DFT results

cubic diamond (C), under uniaxial strain of -2.4% in the [111] direction; r²SCAN (remark: without LO-TO splitting); highest-frequency Γ mode without LO–TO splitting: 1396 cm-1; vs experimental value: unstrained C (diamond, Fd-3m): highest zone-centre phonon = 1332 cm⁻¹ (single crystal, Raman)
MnCo2Ge [Fm-3m], at 7.5 GPa; PBEsol; lowest zone-center optical phonon frequency (negative if imaginary): 238.1 cm-1
AlB2-type BaGa2 [P6/mmm]; HSE12s (remark: without LO-TO splitting); highest-frequency Γ mode without LO–TO splitting: 189 cm-1
B11 TiAu [P4/nmm]; r²SCAN; E_f: -0.48 eV/atom